Task: estimate the r2SCAN+rVV10 result for TaMoVCrC2 in Pm (1 + 1 superlattice).
Answer: formation energy -0.33 eV/atom

Q: What does DFT-r2SCAN give for Ga2Al2P3Sb in P3m1?
A: The volume is 22.4 Å³/atom.